rVV10 predicts that a Sn dopant on a S site (Sn_S) in CdI2-type SiS₂ (site fraction 1/48) has a cell length a of 3.333 Å, a c-axis lattice parameter of 5.916 Å, an average distance from the impurity site to the 3 nearest atoms of 2.891 Å and a change in average atomic volume of 1.673 %.

r2SCAN predicts that Cu3 Sb1 (Pm3̄m, No. 221) has a cell length a of 3.867 Å, a density ρ of 8.973 g/cm3, a mean nearest-neighbor separation of 2.734 Å and an average distance between Cu and its 12 nearest neighbours of 2.734 Å.